Calculated properties

formula; symmetry; theory; atomic volume [A^3/atom]
HfSiGe2O8; C2/m; PBEsol; 9.7
ordered Ga0.875Al0.125; #225; LAK; 18.0
Hf3Bi; Pm-3n; SCAN+rVV10; 21.6
Ti2WNbRu4; #123; r2SCAN+D3(BJ); 14.7